Formula	Symmetry	experiment	Method	Result
Sc5S4	P-3m1	-	a learned potential, which relaxed it where DFT didn't	volume of the structure optimised with an ML potential alone 18.35 Å^3/atom; formation energy from geometry optimization with a machine learning interatomic potential alone -1.843 eV/atom; energy above the convex hull after relaxation with a machine-learned potential alone 13 meV atom⁻¹
LuCdCI	P-3m1	-	r2SCAN+D4	ΔEf -0.43 eV/atom
BiTeCl	Pnma	-	r2SCAN+rVV10	atomic volume 30.7 Å^3/atom
In2Sn2Te5	P-3m1	-	DFT (r2SCAN)	D_calc 6.25 g/cm^3; signed distance to the hull of all other phases (positive above) 47 meV atom⁻¹; crystal binding energy relative to isolated atoms 2.84 eV/atom; DOS at the Fermi level 0.16 per eV per atom
YCuCl4	I4_1/a	-	the Bethe-Salpeter equation (on r2SCAN's bands)	BSE-calculated electron–hole binding energy of the lowest-lying spin-singlet exciton 0.757 eV; energy of the first bright exciton relative to the lowest singlet exciton 0.000 meV; first bright exciton's total oscillator strength 0.16 per nm³; lowest bright exciton oscillator strength for optimally polarised light 0.5 per nm³; exciton singlet–triplet splitting 104.6 meV
Mo6C2H	P-31m	-	DFT (r2SCAN)	ΔEf -0.04 eV/atom
beta-Bi2O3	-	Bi2O3 (monoclinic, P21/c): refractive index 2.45 (at 589 nm, only one index listed)	r2SCAN, of the electrons alone, at long wavelengths	refractive index (RI) 2.391; birefringence Δn 0.028
KNa2BAs2	I4/mmm	-	r2SCAN+rVV10	atomic volume 27.4 Å^3/atom
PbTiS2	R-3m	-	DFT (r2SCAN)	D_calc 5.92 g/cm^3; signed distance to the hull of all other phases (positive above) 3 meV atom⁻¹; crystal binding energy relative to isolated atoms 4.54 eV/atom; DOS at the Fermi level 0.53 per eV per atom
LiInF4	Pbcn	-	r2SCAN+rVV10	D_calc 4.82 g/cm^3; crystal binding energy relative to isolated atoms 4.29 eV/atom
Mo3Ru2Rh4B6	P1	-	DFT (r2SCAN)	magnetization M 0.00 Bohr magnetons per atom
NaAcGeS4	P21	-	DFT (r2SCAN)	atomic volume 28.1 Å^3/atom